Calculated properties

- aqueous cleavage of the Si-N bond of SiF2-NH in the ring SiF2NH(SiH2NH)2 (a cluster model of silicon nitride) by water, neat H₂O, associative path, 3 added explicit H₂O: ωB97M-V/SMD//B3LYP-D4 (remark: this method missed its lab check) ΔG(separated reactants → reactant complex) at 25 °C 26.8 kJ/mol, Gibbs free energy change at 25 °C from the separated reactants to transition state 1 (Si-O bond-forming step) 51.5 kJ/mol, ΔG of the first intermediate (adduct) vs. separated reactants at 25 °C 44.6 kJ/mol, Gibbs free energy change from the isolated reactants to the second transition state (hydrogen transfer) at 25 °C 56.7 kJ/mol, Gibbs free energy of the second intermediate (adduct) relative to the separated reactants at 25 °C 24.6 kJ/mol, G(TS3, 2 H transfers) − ΣG(isolated reactants) at 25 °C 52.4 kJ/mol
- H/4H-SiC(0001) (1 ML, atop Si), Xe atom (no bond to the surface) of reacted XeF2 (split into Xe (with no bond to the surface), HF (with H from the slab, with no bond to the surface) and F (on Si)), adsorbate coverage of 1.02 per nm²: r2SCAN+rVV10 (remark: other products may be lower) z − z(top heavy atom of the adsorbate-free surface) 4.5 Å